Compound & Symmetry & System & Theory & Remark & Thin-film resistivity at 295 K (5 nm thick) [μΩ cm] & Thin-film resistivity at 295 K (10 nm thick) [μΩ cm] & Thin-film resistivity at 295 K (20 nm thick) [μΩ cm] & Thin-film resistivity at 295 K (50 nm thick) [μΩ cm] \\
\hline
Ni$_{3}$Mo & Pmmn & averaged over orientations, single crystal with fully diffuse surfaces, with the a axis shorter than b & PBEsol + a Boltzmann size-effect model & not checked against measurements; its bulk resistivity comes from a calculation that missed its lab check & 58.2 & 47.0 & 41.5 & 38.4 \\